Compound	Symmetry	Case	Method	Calculated smallest direct gap [eV]
CoPS4	C2/m	-	r2SCAN	1.271
LaGa6AlN8	P-42m	-	LDA	1.744
RbLuTe2	R-3m	on the lattice of CsLuTe2	HSE12s	2.507
orthorhombic Ba4Li3AgP4	Imm2	-	HSE06	1.562